(101) surface of α-cristobalite SiO2 with 4.9 Q³ silanols/nm², band of the O-H stretch of weakly hydrogen-bonded OH bonded to Si (the higher in wavenumber of 2 such; 2 modes per cell) at the reacting site after the step O-H* + HfCp2Me2 → O-Hf(C5H5)2Me* + CH4, 1.6 nm² per periodic cell by r²SCAN+rVV10 (remark: such values missed their lab check in r2SCAN+rVV10; the product may have lower forms) → intensity-weighted mean harmonic frequency 3721 cm^-1, harmonic wavenumber after deuteration (H → D) 2710 cm^-1